Computed values

With RPBE, we obtain for C diffusion in bulk W (remark: the same calculation in r2SCAN missed its lab check) an energy of the substitutional C above the most stable state of C there of 1.24 eV and an energy of the interstitial C above the most stable state of C there of 0.00 eV.